Relaxed structures from a DFT study of Si on C's site near the interface of nitrided SiO2 on the polar faces of 4H-SiC

They can include metastable forms and reference structures, such as a clean host or a free molecule. Learned potentials proposed many of the starting structures, and made any amorphous part.

A periodic cell (C82H3N13O62Si123, charge +3, net moment 1 μB), relaxed in r2SCAN:
283
Lattice="11.0972 0 0 -0.4268 11.089 0 -0.4669 -0.38 26.8402" pbc="T T T"
C 7.982 0.704 0.526
C 3.268 7.253 0.635
C 0.229 7.921 0.641
C 2.021 2.058 0.7
C 6.322 6.508 0.73
C 10.123 2.94 0.777
C 1.208 5.045 0.842
N 5.406 9.572 0.848
N 5.005 1.378 0.906
N 8.384 8.783 0.873
N 2.454 10.259 0.926
N 10.543 10.97 0.883
N 7.089 3.61 0.956
N 4.188 4.274 0.956
N 9.239 5.825 0.993
Si 7.11 10.018 1.222
Si 1.574 0.336 1.334
Si 9.719 1.141 1.279
Si 6.68 1.903 1.326
Si 3.751 2.581 1.337
Si 5.035 7.879 1.268
Si 1.999 8.589 1.319
Si 10.047 9.303 1.274
Si 4.145 10.771 1.337
Si 0.757 3.322 1.402
Si 8.77 4.13 1.409
Si 5.832 4.765 1.421
Si 2.936 5.482 1.407
Si -0.165 6.228 1.444
Si 8.052 7.082 1.392
C 1.578 0.376 3.229
C 9.682 1.129 3.19
C 6.711 1.858 3.222
C 3.713 2.588 3.24
C 4.989 7.767 3.172
C 2 8.486 3.198
C 10.13 9.228 3.187
C 7.133 10.022 3.16
C 4.147 10.733 3.228
C 0.744 3.332 3.273
C 8.829 4.085 3.283
C 5.853 4.823 3.29
C 2.882 5.553 3.273
C -0.125 6.28 3.294
C 7.974 7.053 3.267
Si 6.287 0.144 3.844
Si 6.702 8.299 3.842
Si 3.718 9.01 3.838
Si 0.72 9.741 3.841
Si 8.838 10.487 3.82
Si 3.29 0.871 3.861
Si 0.293 1.607 3.851
Si 8.406 2.351 3.867
Si 5.424 3.084 3.882
Si 2.452 3.818 3.893
Si 10.544 4.552 3.902
Si 7.554 5.321 3.906
Si 4.58 6.055 3.886
Si 1.588 6.767 3.871
Si 9.69 7.531 3.887
C 6.298 0.139 5.742
C 0.289 1.613 5.742
C 3.714 8.998 5.742
C 0.727 9.727 5.74
C 8.843 10.473 5.737
C 3.294 0.87 5.758
C 8.415 2.348 5.768
C 5.432 3.088 5.781
C 2.448 3.824 5.786
C 10.547 4.562 5.788
C 7.557 5.319 5.794
C 4.579 6.059 5.781
C 1.583 6.765 5.757
C 9.688 7.531 5.781
C 6.694 8.279 5.758
Si 1.569 0.381 6.324
Si 2.003 8.479 6.349
Si 4.171 10.733 6.34
Si 9.69 1.107 6.37
Si 6.714 1.857 6.393
Si 3.728 2.592 6.395
Si 0.735 3.33 6.387
Si 8.834 4.078 6.39
Si 5.852 4.819 6.408
Si 2.875 5.552 6.393
Si -0.129 6.292 6.388
Si 7.977 7.043 6.404
Si 4.994 7.779 6.397
Si 10.121 9.252 6.39
Si 7.134 9.995 6.382
C 1.559 0.388 8.202
C 1.994 8.465 8.235
C 4.186 10.739 8.227
C 9.694 1.1 8.267
C 6.716 1.862 8.296
C 3.734 2.594 8.296
C 0.736 3.329 8.287
C 8.829 4.083 8.272
C 5.848 4.819 8.307
C 2.875 5.552 8.286
C -0.135 6.296 8.276
C 7.98 7.043 8.308
C 4.989 7.779 8.306
C 10.126 9.256 8.306
C 7.136 9.993 8.292
Si 2.448 10.221 8.657
Si -0.107 -0.107 8.916
Si 7.991 0.626 8.922
Si 5.016 1.365 8.922
Si 2.034 2.069 8.875
Si 10.092 2.834 8.858
Si 7.135 3.594 8.929
Si 4.147 4.323 8.942
Si 1.163 5.087 8.88
Si 9.263 5.798 8.924
Si 6.27 6.546 8.94
Si 3.284 7.272 8.93
Si 0.292 8.003 8.931
Si 8.414 8.768 8.934
Si 5.427 9.497 8.923
C 10.081 2.835 10.719
C 7.989 0.638 10.835
C 5.058 1.429 10.839
C 2.054 2.06 10.77
C 7.147 3.62 10.832
C 1.156 5.104 10.756
C 9.247 5.788 10.835
C 6.262 6.557 10.843
C 8.415 8.778 10.838
C 5.437 9.488 10.848
Si 2.409 10.238 10.847
C -0.111 -0.1 10.856
C 4.148 4.329 10.861
C 3.275 7.252 10.861
C 0.216 7.952 10.861
Si 0.699 3.361 11.179
Si 9.675 1.172 11.47
Si 6.738 1.925 11.473
Si 3.722 2.614 11.502
Si 8.852 4.074 11.458
Si 5.864 4.836 11.496
Si 2.834 5.513 11.517
Si -0.174 6.236 11.514
Si 7.976 7.048 11.454
Si 4.975 7.761 11.518
Si 10.104 9.265 11.514
Si 7.146 10.007 11.486
Si 1.863 8.255 11.628
Si 4.371 10.852 11.603
Si 1.372 0.619 11.744
C 0.732 3.308 12.907
C 6.694 1.891 13.342
C 7.994 7.06 13.316
C 9.723 1.175 13.363
C 3.692 2.61 13.403
C 8.901 4.053 13.374
C 5.903 4.836 13.405
C 2.82 5.497 13.45
C 4.964 7.726 13.431
C 10.113 9.309 13.415
C 7.117 10.013 13.372
C -0.135 6.244 13.466
C 1.951 8.439 13.462
C 4.175 10.726 13.454
C 1.569 0.433 13.63
Si 2.212 3.737 13.927
Si -0.386 4.394 13.938
Si 6.293 0.175 14.04
Si 0.323 1.872 14.008
Si 8.406 2.373 13.974
Si 5.434 3.141 14.037
Si 7.657 5.337 13.953
Si 9.665 7.578 14
Si 6.698 8.262 14.001
Si 3.686 8.971 13.98
Si 8.807 10.553 13.991
Si 3.355 0.905 14.092
Si 4.553 5.962 14.085
Si 1.554 6.695 14.17
Si 0.701 9.716 14.155
C 0.725 3.345 15.241
H 6.701 8.257 15.48
O 8.427 2.208 15.605
O 7.945 5.452 15.559
O 3.474 8.934 15.594
O 8.578 10.755 15.616
O 3.667 0.993 15.7
O 4.549 5.687 15.715
N 9.495 7.772 15.701
N 6.344 0.44 15.76
N 5.395 3.125 15.783
N 1.629 6.762 15.919
N 0.731 9.403 15.878
Si 7.967 0.777 16.268
H 0.708 3.327 16.329
Si 5.093 1.494 16.365
Si 2.134 8.409 16.36
Si 8.977 6.313 16.473
O 10.349 5.432 16.715
Si 5.011 4.516 16.777
Si 10.458 8.763 16.761
Si 0.597 6.23 17.236
O 6.123 5.19 17.743
O 7.969 0.893 17.836
O 3.902 3.939 17.843
O 8.223 6.773 17.787
O 0.018 7.664 17.765
O 2.606 8.379 17.872
O 9.735 9.684 17.865
O 4.948 1.556 17.97
O 1.155 5.628 18.642
Si 6.872 6.363 18.571
O 5.959 7.692 18.707
O 0.296 0.634 18.836
Si 4 2.615 18.799
O 2.534 1.977 18.99
Si 7.639 0.397 19.34
O 6.045 10.353 19.349
Si 10.016 10.469 19.254
Si 2.484 8.841 19.409
O 2.083 10.405 19.378
Si 1.735 0.726 19.588
O 9.022 -0.23 19.849
Si 5.55 8.849 19.77
O 7.437 5.822 19.973
O 3.963 8.784 20.038
O 10.15 6.223 20.144
Si 0.69 6.361 20.061
O 1.449 7.814 20.132
O 7.415 1.749 20.186
O 4.633 2.87 20.249
O -0.362 9.783 20.57
Si 8.812 5.535 20.784
O 8.932 3.912 20.909
O 1.426 0.843 21.188
O 6.257 8.445 21.16
Si 7.933 2.723 21.387
O 1.209 5.608 21.402
Si 5.135 2.633 21.765
Si 0.216 10.65 21.838
O 6.559 3.383 21.963
O 5.407 1.075 22.146
O 8.591 6.176 22.245
O 7.566 10.456 22.186
O 8.685 1.847 22.529
Si 6.597 9.218 22.52
O 10.53 0.011 22.784
O 3.99 3.136 22.776
O 1.269 9.879 22.806
Si 8.984 0.329 23.01
Si 1.312 5.768 22.995
O 5.277 9.801 23.244
O 2.373 6.915 23.425
Si 5.263 0.236 23.52
Si 7.737 6.647 23.506
O 7.326 8.194 23.494
O 1.833 4.379 23.605
O 6.412 5.724 23.674
O -0.076 6.149 23.726
O 3.709 0.223 23.895
Si 3.194 3.661 24.06
Si 2.026 10.354 24.159
O 8.645 0.019 24.587
O 4.59 7.318 24.747
O 6.137 0.864 24.76
O 4.207 4.685 24.812
Si 5.307 5.859 24.822
O 8.65 6.57 24.83
Si 2.999 7.539 24.756
O 2.55 9.051 24.956
O 1.489 0.122 25.129
O 2.662 2.527 25.088
Si 10.132 6.048 25.06
O -0.055 2.169 25.191
O 8.253 2.385 25.341
Si 7.596 0.874 25.483
O 9.983 4.479 25.454
Si 1.419 1.651 25.657
Si 9.727 2.914 25.79
O 2.521 6.688 26.111
O -0.253 7.165 26.101
O 6.148 5.872 26.21
H 0.788 4.664 26.591

A periodic cell (C82H3N13O62Si123), relaxed in r2SCAN:
283
Lattice="11.0972 0 0 -0.4268 11.089 0 -0.4669 -0.38 26.8402" pbc="T T T"
C 7.982 0.705 0.535
C 2.023 2.062 0.706
C 3.285 7.29 0.687
C 0.207 7.952 0.679
C 10.126 2.943 0.787
C 6.34 6.518 0.75
N 5.003 1.38 0.911
C 1.214 5.062 0.851
N 8.373 8.787 0.875
N 5.405 9.567 0.855
N 2.448 10.252 0.93
N 10.54 10.973 0.886
N 7.093 3.612 0.961
N 4.193 4.287 0.961
N 9.247 5.827 0.996
Si 7.103 10.008 1.243
Si 1.574 0.327 1.348
Si 9.725 1.137 1.296
Si 6.678 1.907 1.34
Si 5.027 7.854 1.271
Si 1.993 8.553 1.321
Si 10.043 9.291 1.285
Si 4.138 10.76 1.348
Si 3.756 2.591 1.35
Si 0.761 3.337 1.413
Si 8.774 4.139 1.422
Si 5.84 4.779 1.429
Si 2.944 5.515 1.416
Si 8.048 7.079 1.397
Si -0.161 6.253 1.455
C 1.575 0.381 3.236
C 9.678 1.135 3.198
C 6.708 1.861 3.229
C 3.712 2.594 3.246
C 4.995 7.772 3.187
C 1.992 8.496 3.216
C 10.123 9.24 3.198
C 7.131 10.028 3.172
C 4.144 10.734 3.234
C 0.744 3.34 3.278
C 8.829 4.091 3.289
C 5.854 4.829 3.296
C 2.884 5.561 3.282
C -0.124 6.288 3.304
C 7.98 7.059 3.273
Si 3.712 9.005 3.845
Si 8.838 10.488 3.835
Si 6.284 0.143 3.857
Si 3.287 0.872 3.872
Si 0.292 1.612 3.862
Si 8.405 2.356 3.878
Si 5.424 3.09 3.891
Si 2.452 3.828 3.903
Si 10.544 4.563 3.912
Si 7.555 5.33 3.916
Si 4.582 6.063 3.898
Si 1.589 6.779 3.887
Si 9.689 7.541 3.898
Si 6.699 8.299 3.853
Si 0.719 9.738 3.855
C 0.287 1.62 5.745
C 8.841 10.481 5.746
C 6.294 0.142 5.75
C 3.292 0.873 5.764
C 8.41 2.355 5.773
C 5.43 3.093 5.783
C 2.446 3.829 5.789
C 10.545 4.571 5.792
C 7.556 5.327 5.799
C 4.578 6.063 5.789
C 1.584 6.772 5.769
C 9.689 7.539 5.788
C 6.695 8.284 5.766
C 3.714 9.001 5.75
C 0.727 9.735 5.751
Si 1.565 0.387 6.346
Si 9.688 1.115 6.383
Si 6.709 1.861 6.405
Si 3.725 2.595 6.405
Si 0.731 3.337 6.397
Si 8.832 4.085 6.4
Si 5.85 4.824 6.418
Si 2.874 5.556 6.407
Si -0.129 6.301 6.401
Si 7.979 7.052 6.415
Si 4.994 7.785 6.412
Si 2.004 8.489 6.372
Si 10.123 9.261 6.405
Si 7.135 10.001 6.396
Si 4.166 10.734 6.362
C 1.557 0.395 8.207
C 2 8.472 8.25
C 4.18 10.736 8.24
C 9.688 1.111 8.268
C 6.71 1.865 8.298
C 3.73 2.595 8.293
C 0.73 3.339 8.282
C 8.826 4.091 8.274
C 5.846 4.821 8.311
C 2.876 5.553 8.291
C -0.134 6.306 8.282
C 7.983 7.049 8.312
C 4.992 7.78 8.313
C 10.129 9.265 8.309
C 7.137 9.998 8.296
Si 2.431 10.238 8.706
Si -0.115 -0.092 8.933
Si 7.987 0.634 8.932
Si 5.006 1.362 8.934
Si 2.022 2.081 8.886
Si 10.091 2.843 8.867
Si 7.133 3.595 8.935
Si 4.143 4.318 8.95
Si 1.16 5.093 8.891
Si 9.266 5.804 8.931
Si 6.273 6.548 8.947
Si 0.298 8.015 8.947
Si 8.423 8.776 8.943
Si 5.432 9.5 8.942
Si 3.285 7.27 8.951
C 10.078 2.847 10.722
C 7.973 0.644 10.837
C 5.041 1.405 10.841
C 2.017 2.129 10.757
C 7.148 3.612 10.834
C 1.156 5.119 10.762
C 9.257 5.792 10.837
C 6.279 6.544 10.845
C 8.446 8.776 10.842
C -0.171 -0.069 10.854
C 4.155 4.3 10.863
C 3.302 7.195 10.87
C 0.244 7.969 10.869
C 5.493 9.468 10.855
Si 2.411 10.234 10.893
Si 0.713 3.369 11.174
Si 9.67 1.164 11.447
Si 8.859 4.071 11.446
Si 7.994 7.05 11.445
Si 6.72 1.904 11.457
Si 3.706 2.585 11.475
Si 5.867 4.822 11.484
Si 2.856 5.494 11.5
Si -0.152 6.257 11.499
Si 4.993 7.748 11.502
Si 10.137 9.284 11.492
Si 7.169 9.994 11.47
Si 1.937 8.255 11.605
Si 4.375 10.785 11.574
Si 1.415 0.576 11.653
C 0.723 3.327 12.906
C 6.691 1.89 13.337
C 8.003 7.062 13.313
C 9.718 1.185 13.354
C 3.687 2.603 13.392
C 8.897 4.059 13.37
C 5.904 4.833 13.401
C 2.826 5.49 13.448
C 4.975 7.722 13.427
C 10.125 9.316 13.409
C 7.131 10.014 13.368
C -0.133 6.251 13.465
C 1.964 8.431 13.469
C 4.185 10.717 13.454
C 1.557 0.452 13.621
Si 2.208 3.734 13.914
Si -0.384 4.396 13.925
Si 7.659 5.337 13.938
Si 6.292 0.168 14.016
Si 0.332 1.868 13.982
Si 8.407 2.373 13.951
Si 5.425 3.131 14.008
Si 9.679 7.585 13.979
Si 6.707 8.267 13.986
Si 3.695 8.97 13.971
Si 8.82 10.564 13.971
Si 3.344 0.893 14.06
Si 4.554 5.962 14.066
Si 1.562 6.697 14.148
Si 0.718 9.735 14.123
C 0.717 3.344 15.235
H 6.713 8.256 15.468
O 8.417 2.219 15.595
O 7.941 5.461 15.556
O 3.499 8.915 15.598
O 8.589 10.762 15.611
O 3.667 0.981 15.684
O 4.558 5.693 15.71
N 9.508 7.776 15.693
N 6.348 0.434 15.752
N 5.388 3.118 15.771
N 1.627 6.755 15.919
N 0.747 9.407 15.869
Si 7.969 0.782 16.237
Si 5.089 1.483 16.333
H 0.703 3.335 16.324
Si 2.141 8.403 16.331
Si 8.975 6.325 16.455
Si 5.011 4.508 16.748
O 10.334 5.439 16.746
Si -0.62 8.765 16.738
Si 0.594 6.236 17.225
O 6.118 5.178 17.737
O 7.977 0.895 17.816
O 3.906 3.941 17.838
O 8.209 6.79 17.77
O 0.02 7.671 17.767
O 4.942 1.547 17.95
O 2.601 8.383 17.859
O 9.753 9.685 17.857
Si 6.865 6.36 18.544
O 1.15 5.637 18.646
O 5.942 7.684 18.703
O 0.281 0.652 18.842
Si 4.001 2.608 18.772
O 2.527 1.982 18.975
Si 10.012 10.471 19.241
Si 7.637 0.394 19.306
O 6.039 10.352 19.328
Si 2.473 8.846 19.385
O 2.069 10.412 19.368
Si 1.728 0.735 19.576
O 9.011 -0.243 19.832
Si 5.539 8.852 19.753
O 7.429 5.822 19.952
O 3.952 8.797 20.025
O 10.136 6.23 20.139
Si 0.679 6.374 20.054
O 1.44 7.829 20.127
O 7.41 1.74 20.168
O 4.622 2.846 20.235
O -0.368 9.801 20.571
Si 8.799 5.533 20.768
O 8.921 3.906 20.885
O 6.245 8.457 21.146
O 1.429 0.857 21.179
Si 7.919 2.719 21.366
O 1.187 5.636 21.407
Si 5.122 2.631 21.753
Si 0.215 10.669 21.836
O 6.546 3.389 21.932
O 5.419 1.081 22.148
O 8.567 6.158 22.23
O 7.582 10.443 22.178
O 8.661 1.847 22.516
Si 6.6 9.215 22.512
O 10.527 0.043 22.775
O 3.975 3.132 22.76
O 1.265 9.898 22.802
Si 8.975 0.334 23.012
Si 1.287 5.783 23.008
O 5.29 9.811 23.24
O 2.343 6.927 23.441
Si 5.27 0.242 23.526
Si 7.72 6.623 23.502
O 7.326 8.177 23.47
O 1.822 4.38 23.577
O 6.389 5.713 23.661
O -0.109 6.138 23.73
O 3.712 0.233 23.874
Si 3.18 3.667 24.049
Si 2.034 10.359 24.161
O 8.633 0.015 24.58
O 4.587 7.322 24.695
O 6.141 0.867 24.763
O 4.198 4.684 24.789
Si 5.293 5.866 24.828
O 8.625 6.54 24.818
Si 2.989 7.527 24.787
O 2.573 9.062 24.936
O 1.495 0.131 25.121
O 2.648 2.531 25.071
Si 10.117 6.056 25.091
O -0.059 2.163 25.197
O 8.261 2.373 25.341
O 9.976 4.472 25.449
Si 7.598 0.868 25.507
Si 1.416 1.654 25.674
Si 9.728 2.914 25.81
O 2.522 6.7 26.111
O -0.289 7.149 26.11
O 6.135 5.867 26.201
H 0.792 4.692 26.601

A periodic cell (C82H3N13O62Si123, charge +1, net moment 1 μB), relaxed in r2SCAN:
283
Lattice="11.0972 0 0 -0.4268 11.089 0 -0.4669 -0.38 26.8402" pbc="T T T"
C 7.984 0.701 0.534
C 2.024 2.058 0.705
C 6.343 6.513 0.747
C 3.286 7.286 0.683
C 0.209 7.948 0.676
C 10.128 2.939 0.786
N 5.005 1.377 0.911
C 1.216 5.058 0.851
N 8.375 8.783 0.875
N 5.407 9.564 0.854
N 2.45 10.248 0.931
N 10.542 10.969 0.886
N 7.095 3.608 0.962
N 4.195 4.283 0.961
N 9.249 5.823 0.997
Si 7.105 10.005 1.235
Si 1.575 0.323 1.342
Si 9.726 1.134 1.29
Si 6.681 1.903 1.335
Si 3.757 2.587 1.343
Si 5.029 7.85 1.262
Si 1.994 8.549 1.315
Si 10.045 9.287 1.278
Si 4.14 10.756 1.341
Si 0.763 3.332 1.408
Si 8.776 4.134 1.417
Si 5.843 4.776 1.424
Si 2.947 5.512 1.41
Si 8.05 7.075 1.392
Si -0.159 6.248 1.45
C 1.577 0.377 3.235
C 9.681 1.131 3.198
C 6.711 1.858 3.228
C 3.715 2.59 3.245
C 4.997 7.768 3.184
C 1.993 8.492 3.215
C 10.124 9.236 3.196
C 7.133 10.024 3.17
C 4.146 10.731 3.232
C 0.746 3.335 3.278
C 8.831 4.087 3.289
C 5.857 4.825 3.296
C 2.886 5.557 3.281
C -0.122 6.284 3.303
C 7.982 7.055 3.272
Si 6.286 0.14 3.849
Si 6.701 8.295 3.845
Si 3.714 9.001 3.837
Si 0.72 9.734 3.847
Si 8.84 10.484 3.828
Si 3.289 0.869 3.864
Si 0.295 1.608 3.856
Si 8.407 2.352 3.873
Si 5.426 3.087 3.885
Si 2.454 3.824 3.897
Si 10.546 4.559 3.906
Si 7.557 5.327 3.91
Si 4.584 6.06 3.891
Si 1.59 6.775 3.88
Si 9.691 7.537 3.892
C 6.297 0.14 5.748
C 0.289 1.616 5.746
C 3.715 8.998 5.748
C 0.727 9.731 5.748
C 8.842 10.477 5.746
C 3.294 0.871 5.762
C 8.414 2.351 5.773
C 5.432 3.09 5.784
C 2.449 3.826 5.789
C 10.547 4.565 5.793
C 7.558 5.323 5.799
C 4.58 6.06 5.788
C 1.584 6.767 5.766
C 9.69 7.535 5.788
C 6.697 8.281 5.764
Si 1.568 0.383 6.333
Si 4.169 10.732 6.348
Si 9.69 1.11 6.376
Si 6.712 1.859 6.397
Si 3.728 2.593 6.398
Si 0.734 3.333 6.391
Si 8.834 4.081 6.394
Si 5.853 4.821 6.412
Si 2.876 5.554 6.399
Si -0.128 6.297 6.394
Si 7.98 7.048 6.408
Si 4.995 7.782 6.403
Si 2.004 8.484 6.357
Si 10.123 9.256 6.396
Si 7.136 9.997 6.388
C 1.559 0.391 8.206
C 1.998 8.468 8.243
C 4.184 10.737 8.234
C 9.693 1.105 8.27
C 6.714 1.863 8.299
C 3.733 2.594 8.296
C 0.735 3.333 8.287
C 8.829 4.086 8.275
C 5.848 4.82 8.311
C 2.876 5.552 8.291
C -0.134 6.3 8.281
C 7.982 7.045 8.312
C 4.991 7.779 8.312
C 10.128 9.26 8.31
C 7.137 9.995 8.296
Si 2.441 10.228 8.675
Si -0.11 -0.101 8.922
Si 7.99 0.63 8.926
Si 5.012 1.365 8.925
Si 2.03 2.075 8.879
Si 10.093 2.838 8.862
Si 7.135 3.594 8.931
Si 4.146 4.321 8.944
Si 1.162 5.09 8.885
Si 9.265 5.801 8.927
Si 6.272 6.547 8.942
Si 3.284 7.271 8.938
Si 0.295 8.008 8.937
Si 8.419 8.772 8.938
Si 5.43 9.499 8.93
C 10.082 2.84 10.723
C 7.983 0.64 10.838
C 5.052 1.42 10.841
C 2.038 2.092 10.765
C 7.149 3.616 10.835
C 1.157 5.109 10.76
C 9.252 5.789 10.837
C 6.27 6.551 10.846
C 8.429 8.777 10.842
C -0.137 -0.086 10.857
C 4.152 4.316 10.863
C 3.286 7.226 10.867
C 0.227 7.958 10.867
C 5.461 9.48 10.853
Si 2.412 10.233 10.865
Si 0.709 3.361 11.176
Si 7.985 7.048 11.448
Si 9.676 1.165 11.459
Si 6.732 1.914 11.464
Si 3.717 2.602 11.487
Si 8.857 4.071 11.451
Si 5.867 4.829 11.489
Si 2.845 5.505 11.508
Si -0.163 6.243 11.505
Si 4.984 7.755 11.509
Si 10.119 9.272 11.503
Si 7.157 10.001 11.477
Si 1.893 8.253 11.618
Si 4.374 10.826 11.589
Si 1.395 0.598 11.703
C 0.728 3.317 12.907
C 6.693 1.89 13.34
C 7.998 7.06 13.315
C 9.722 1.179 13.36
C 3.69 2.607 13.398
C 8.899 4.055 13.373
C 5.904 4.834 13.404
C 2.822 5.494 13.45
C 4.969 7.723 13.43
C 10.119 9.311 13.413
C 7.124 10.013 13.37
C -0.134 6.246 13.466
C 1.956 8.435 13.466
C 4.18 10.722 13.453
C 1.565 0.441 13.625
Si 2.211 3.735 13.92
Si -0.385 4.394 13.93
Si 7.659 5.336 13.945
Si 6.293 0.171 14.027
Si 0.328 1.869 13.995
Si 8.407 2.372 13.962
Si 5.43 3.136 14.021
Si 9.672 7.58 13.989
Si 6.702 8.264 13.993
Si 3.691 8.97 13.975
Si 8.813 10.557 13.981
Si 3.35 0.899 14.076
Si 4.554 5.961 14.075
Si 0.709 9.724 14.139
Si 1.558 6.695 14.159
C 0.722 3.343 15.238
H 6.707 8.256 15.474
O 8.422 2.212 15.6
O 7.945 5.456 15.558
O 3.485 8.924 15.596
O 8.583 10.757 15.613
O 3.666 0.986 15.691
O 4.552 5.689 15.712
N 9.503 7.774 15.697
N 6.345 0.436 15.755
N 5.391 3.12 15.777
N 1.627 6.758 15.92
N 0.739 9.405 15.873
Si 7.967 0.778 16.252
Si 5.091 1.488 16.349
H 0.707 3.329 16.326
Si 2.137 8.406 16.346
Si 8.976 6.319 16.464
O 10.341 5.436 16.735
Si -0.629 8.764 16.749
Si 5.011 4.511 16.762
Si 0.596 6.234 17.234
O 6.12 5.184 17.737
O 7.97 0.892 17.825
O 3.904 3.938 17.841
O 8.213 6.786 17.776
O 0.02 7.669 17.766
O 2.604 8.381 17.865
O 9.745 9.685 17.86
O 4.944 1.55 17.959
O 1.153 5.634 18.648
Si 6.867 6.361 18.556
O 5.947 7.686 18.706
O 0.287 0.644 18.838
Si 4 2.61 18.786
O 2.529 1.979 18.979
Si 10.014 10.47 19.248
Si 7.636 0.394 19.323
O 6.04 10.351 19.336
Si 2.476 8.844 19.398
O 2.074 10.409 19.369
Si 1.73 0.731 19.581
O 9.015 -0.239 19.837
Si 5.543 8.849 19.764
O 7.433 5.816 19.957
O 3.955 8.791 20.031
O 10.141 6.223 20.138
Si 0.683 6.366 20.063
O 1.441 7.822 20.128
O 7.412 1.744 20.174
O 4.626 2.854 20.242
O -0.364 9.795 20.571
Si 8.803 5.531 20.776
O 8.926 3.904 20.893
O 1.427 0.851 21.181
O 6.251 8.45 21.152
Si 7.923 2.719 21.377
O 1.194 5.626 21.411
Si 5.126 2.631 21.762
Si 0.217 10.661 21.841
O 6.55 3.388 21.942
O 5.42 1.079 22.149
O 8.572 6.164 22.233
O 7.579 10.444 22.179
O 8.668 1.843 22.521
Si 6.601 9.213 22.518
O 10.528 0.031 22.778
O 3.976 3.13 22.765
O 1.269 9.89 22.803
Si 8.977 0.329 23.013
Si 1.293 5.778 23.013
O 5.287 9.807 23.24
O 2.351 6.922 23.44
Si 5.269 0.239 23.525
Si 7.723 6.625 23.505
O 7.33 8.179 23.479
O 1.823 4.376 23.587
O 6.391 5.715 23.66
O -0.104 6.137 23.729
O 3.711 0.23 23.875
Si 3.183 3.664 24.055
Si 2.036 10.353 24.161
O 8.635 0.011 24.582
O 4.591 7.32 24.708
O 6.141 0.864 24.763
O 4.202 4.68 24.795
Si 5.298 5.862 24.828
O 8.627 6.537 24.822
Si 2.993 7.524 24.787
O 2.576 9.058 24.939
O 1.497 0.125 25.123
O 2.653 2.526 25.077
Si 10.12 6.053 25.088
O -0.057 2.158 25.196
O 8.261 2.371 25.342
Si 7.598 0.866 25.502
O 9.98 4.469 25.451
Si 1.419 1.649 25.669
Si 9.73 2.911 25.804
O 2.519 6.695 26.111
O -0.285 7.144 26.11
O 6.143 5.858 26.202
H 0.794 4.686 26.6
